DFT results

SrMg4S2O3 (space group Cm) by LDA (remark: doubtful: it includes the strain energy of another functional's geometry) -> energy of mixing from SrMg4S5 and SrMg4O5 in the C2/m structure 119.0 meV/atom